Calculated properties

* pristine Mo(110) vs. pristine amorphous HfO₂, initial uptake of MoF6 with no inhibitor, precursor at 10 Pa: transition-state theory on r²SCAN+rVV10 (no better than guessing on published processes) (remark: this method missed its lab check on sticking probabilities; first steps on ideal surfaces, not a film's selectivity; one patch of a glass that a learned potential made; this approach missed its lab check on selectivity; uptake on Mo(110) may be too high; uptake on bare HfO2 may be too high) log10 uptake-rate ratio, Mo(110) vs. bare HfO₂, at 250 °C 0.0, log10 uptake-rate ratio, Mo(110) vs. bare HfO₂, at 400 °C 0.0, log10 uptake-rate ratio, Mo(110) vs. bare HfO₂, at 550 °C 0.0
* F-terminated amorphous SiO₂ (4.1 F nm⁻²), reaction MoOCl4 → MoOCl3* + Cl*, 1.45 nm² cell: HSE06-D3(BJ)//r²SCAN+rVV10 (remark: not checked against measurements; one patch of a glass that a learned potential made; the slab has a lower form) ΔE, separated reactants → adsorbed products -1.11 eV
* bare Pt(111), H2O adsorbed on a full inhibitor layer of ethanol (bound by EtOH → C2H5O* + ½ H2; 4.2 per nm²), 1.67 nm² cell, gas at 10 Pa: transition-state theory on rev-vdW-DF2//r²SCAN+rVV10 (remark: r2SCAN+rVV10 missed its lab check on layers' densities and losses) log₁₀ of the equilibrium fractional surface coverage of the undissociated molecule at 250 °C, reactions excluded -6.3
* clean Co(0001) surface, tricarbonyl(trimethylenemethane)ruthenium adsorbed on a full inhibitor layer of butylphosphonic acid (bound by BuPO3H2 → PC4H10O3* + ½ H2; 5.4 per nm²), less one molecule per cell,, 1.47 nm² cell: r²SCAN+rVV10 (remark: not checked against measurements) adsorption energy for molecular (undissociated) adsorption, negative if favourable -0.55 eV
* bare TiN(100), reaction ZrCl4 → ZrCl3* + Cl* at a full inhibitor layer of butanethiol (bound by BuSH → C4H9S* + ½ H2; 5.6 per nm²), 1.78 nm² cell, gas at 10 Pa: transition-state theory on rev-vdW-DF2//r²SCAN+rVV10 (remark: not checked against measurements; from a constrained structure, not a true saddle; other bonds change too; the inhibitors move aside, over an unknown barrier; the reference layer relaxed to a lower form; the top is only an upper limit; the top may be a constrained point on the way into the layer; with estimated vibrations) log10 of the rate constant from the adsorbed state in s⁻¹ at 250 °C -18.2
* amorphous HfO₂ surface bearing 6.7 OH groups per nm², HfCl4 adsorbed on a full inhibitor layer of 1,3-dimethylimidazol-2-ylidene (bound by IMe + H* → C5H9N2*; 0.8 per nm²), 1.19 nm² cell, gas at 10 Pa: transition-state theory on r²SCAN+rVV10 (remark: not checked against measurements; one patch of a glass that a learned potential made; with estimated vibrations) log₁₀ of the equilibrium fractional surface coverage of the undissociated molecule at 250 °C, reactions excluded 0.0
* dimerized (100) face of Si₀.₅Ge₀.₅ (2×1 reconstruction, every dimer atom singly H-terminated), reaction Ge-H* + GeCl4 → Ge-Cl* + GeHCl3, 1.22 nm² cell, gas at 10 Pa: transition-state theory on optB88-vdW//r²SCAN+rVV10 (remark: r2SCAN+rVV10 missed its lab check on sticking probabilities; a lower path may exist; one random arrangement of the alloy) log10 of the net rate per site in s⁻¹ at 150 °C, ignoring competing reactions -6.1, log10 of the net rate per site in s⁻¹ at 250 °C, ignoring competing reactions -4.8, log10 of the net rate per site in s⁻¹ at 350 °C, ignoring competing reactions -3.9, log10 of the net rate per site in s⁻¹ at 450 °C, ignoring competing reactions -3.3
* native oxide of Co metal (wurtzite CoO(0001) model, 5.7 bridging OH groups per nm²), reaction MoO2Cl2 → MoO2Cl* + Cl* at a full inhibitor layer of aniline (bound by aniline + OH* → C6H6N* + H2O; 3.6 per nm²), less one molecule per cell,, 1.40 nm² cell: r²SCAN+rVV10 (remark: not checked against measurements; from a constrained structure, not a true saddle; the constraint may raise the top) transition-state energy relative to the separated reactants -2.17 eV, E_a from the adsorbed state 0.07 eV, increase in TS energy caused by the inhibitor, relative to the uninhibited surface, each at its best site 0.31 eV
* amorphous Al₂O₃ surface bearing 7.2 OH groups per nm², reaction O-H* + MoF6 → O-MoF5* + HF at a full inhibitor layer of butylphosphonic acid (bound by BuPO3H2 + OH* → PC4H10O3* + H2O; 5.4 per nm²), 1.11 nm² cell: r²SCAN+rVV10 (remark: not checked against measurements; from a constrained structure, not a true saddle; one patch of a glass that a learned potential made; the reference layer relaxed to a lower form; the slab has a lower form) increase in TS energy caused by the inhibitor, relative to the uninhibited surface, each at its best site 5.18 eV
* clean W(110) surface, tetrakis(dimethylamido)hafnium adsorbed on a full inhibitor layer of diethyl disulfide (bound by Et2S2 → 2 C2H5S*; 2.7 per nm²), 1.48 nm² cell, gas at 10 Pa: transition-state theory on rev-vdW-DF2//r²SCAN+rVV10 (remark: not checked against measurements; with estimated vibrations) log₁₀ of the equilibrium fractional surface coverage of the undissociated molecule at 250 °C, reactions excluded -10.1
* clean Cu(111) surface, dichlorodimethylsilane adsorbed, 0.88 nm² cell: RPBE//r²SCAN+rVV10 (remark: not checked against measurements) adsorption energy for molecular (undissociated) adsorption, negative if favourable 0.41 eV
* amorphous MoO3 with 4.1 OH per nm² (a model of molybdenum's native oxide), carrying the product of O-H* + MoCl5 → O-MoCl4* + HCl (with that O pulled off the surface), reaction MoOCl4* + H2 → MoHOCl3* + HCl, 1.46 nm² cell: optB88-vdW//r²SCAN+rVV10 (remark: not checked against measurements; an approximate top, which may be no true saddle; one patch of a glass that a learned potential made; the precursor's own reaction is doubtful) transition-state energy relative to the separated reactants 1.31 eV
* disordered RuO₂ adlayer on Ru(0001) with surface OH coverage of 3.8 per nm² (model of native RuOx on Ru), reaction O-H* + RuCp2 → O-Ru(C5H5)* + CpH (RuCp2 = bis(cyclopentadienyl)ruthenium), 1.57 nm² cell: rev-vdW-DF2//r²SCAN+rVV10 (remark: r2SCAN+rVV10 missed its lab check on barriers; its electronic state is in doubt; one patch of a glass that a learned potential made) E_a from the adsorbed state 1.54 eV, transition-state energy relative to the separated reactants 0.64 eV
* clean (001) surface of C54-TiSi₂, reaction MoCl5 → MoCl4* + Cl* at a full inhibitor layer of bis(dimethylamino)dimethylsilane (bound by SiMe2(NMe2)2 → SiC4H12N* + C2H6N*; 1.3 per nm²), less one molecule per cell,, 1.57 nm² cell, gas at 10 Pa: transition-state theory on rev-vdW-DF2//r²SCAN+rVV10 (remark: not checked against measurements; its electronic state is in doubt; the slab has a lower form; with estimated vibrations) activation energy of the reaction from the adsorbed state, from the local Arrhenius slope at 400 °C 0.16 eV, log10 of the rate constant from the adsorbed state in s⁻¹ at 400 °C 12.0, log10(k_−1/s⁻¹) for the reverse step at 400 °C 9.2, log10 of the forward turnover frequency in s⁻¹ at 400 °C, neglecting the reverse reaction 4.1
* clean Ru(0001) surface, reaction C8H20NSi* + H2O → SiMe2(nBu)(NMe2) + OH* at a full inhibitor layer of butyl(dimethylamino)dimethylsilane (bound by SiMe2(nBu)(NMe2) → SiC8H20N* + ½ H2; 1.9 per nm²), 1.57 nm² cell: rev-vdW-DF2//r²SCAN+rVV10 (remark: r2SCAN+rVV10 missed its lab check on layers' densities and losses) E_a from the adsorbed state 0.90 eV, transition-state energy relative to the separated reactants 0.63 eV, ΔE, separated reactants → adsorbed products -0.07 eV, ΔE_r for non-interacting reactants going to non-interacting products 0.85 eV, gaseous product desorption energy 0.92 eV
* GaN(0001) with every outermost Ga atom capped, 75% by OH and 25% by H₂O, MoF6 adsorbed, 1.05 nm² cell, gas at 10 Pa: transition-state theory on HSE06-D3(BJ)//r²SCAN+rVV10 (remark: not checked against measurements; includes a surface proton's move; the polar slab has an unscreened field; the slab has a lower form) log₁₀ of the equilibrium fractional surface coverage of the undissociated molecule at 250 °C, reactions excluded -0.1
* bare WC(0001), W termination, reaction Ru(dmbd)(CO)3 → C9H9O3Ru* + H* (by C-H scission; Ru(dmbd)(CO)3 = tricarbonyl(2,3-dimethylbutadiene)ruthenium), 0.88 nm² cell, gas at 10 Pa: transition-state theory on optB88-vdW//r²SCAN+rVV10 (remark: r2SCAN+rVV10 missed its lab check on sticking probabilities; a lower path may exist; crowded by its periodic images; with estimated vibrations) activation energy of the reaction from the adsorbed state, from the local Arrhenius slope at 250 °C 0.73 eV, log10 of the rate constant from the adsorbed state in s⁻¹ at 250 °C 6.2, log10(k_−1/s⁻¹) for the reverse step at 250 °C -2.3, log10 of the fraction of impinging molecules that react at 250 °C 0.0
* distorted bare cubic TaN(100) surface, MoCl5 adsorbed on a full inhibitor layer of pyridine (bound by pyridine → C5H4N* + ½ H2; 5.2 per nm²), less one molecule per cell,, 1.54 nm² cell, gas at 10 Pa: transition-state theory on r²SCAN+rVV10 (remark: not checked against measurements; each molecule is taken to wait as the bound ion; the adsorbed precursor is ionized, so this holds only at about one per cell; the ideal slab's distortion is peculiar to this cell; with estimated vibrations) log₁₀ of the equilibrium fractional surface coverage of the undissociated molecule at 400 °C, reactions excluded 0.0
* β-Si3N4(0001) with 6.0 OH and 6.0 NH per nm², carrying the product of O-H* + Mo(MeCp)(CO)2(NO) → O-Mo(CO)2(NO)* + MeCpH, reaction Mo(CO)2(NO)* + H2 → Mo(CO)(NO)(H2)* + CO, 1.50 nm² cell: optB88-vdW//r²SCAN+rVV10 (remark: not checked against measurements; the precursor's own reaction is doubtful; the slab has a lower form) ΔE, separated reactants → adsorbed products 1.12 eV, ΔE_r for non-interacting reactants going to non-interacting products 1.33 eV, gaseous product desorption energy 0.21 eV
* hexagonal-phase La₂O₃(0001) hydroxylated to 10.0 OH groups/nm², reaction O-H* + RuO4 → O-RuO3(OH)*, 1.20 nm² cell: rev-vdW-DF2//r²SCAN+rVV10 (remark: not checked against measurements; the slab has a lower form; the surface has many forms, and lower ones may exist) reaction energy from the separated reactants to the adsorbed products, with the surface annealed -0.51 eV
* Si(100)-(2×1), with one H on each dimer atom, reaction Si-H* + MoO2(acac)2 → Si-(MoO2(acac)2·H)* (MoO2(acac)2 = bis(acetylacetonato)dioxomolybdenum), 2.36 nm² cell, gas at 10 Pa: transition-state theory on r²SCAN+rVV10 (remark: this method missed its lab check on sticking probabilities; a spin crossing wasn't calculated; the path was followed in a higher electronic state) activation energy of the reaction from the adsorbed state, from the local Arrhenius slope at 250 °C 0.98 eV, log10 of the forward prefactor in s⁻¹ at 250 °C, with the adsorbed state as the initial state 11.9, log10 of the rate constant from the adsorbed state in s⁻¹ at 250 °C 2.4, log10(k_−1/s⁻¹) for the reverse step at 250 °C -4.5, log10 of the fraction of impinging molecules that react at 250 °C -8.9
* amorphous Ta₂O₅ (4.7 OH/nm²) after O-H* + RuCpEt(CO)2 → O-Ru(C₅H₅)(CO)₂* + C₂H₆, reaction Ru(C5H5)(CO)2* + H2 → RuH(C5H5)(CO)2* + H* (with that H on an atom that held the fragment, and then RuC7H6O2 leaves to the gas), 1.27 nm² cell: r²SCAN+rVV10 (remark: one patch of a glass that a learned potential made; the slab has a lower form) d_TS(H–O) of the bond formed in the reaction 2.06 Å, d_TS(Ru–H) of the bond formed in the reaction 2.27 Å, H-H separation in the transition state, bond broken in the reaction 0.76 Å, lower bound for the imaginary normal-mode frequency of the first-order saddle point 279 1/cm, zero-point vibrational energy (ZPVE) correction to the transition-state energy vs separated reactants 0.08 eV